According to DFT-HSE06, Zr2B in R-3m, rhombohedral has a calculated band gap of 0.00 eV.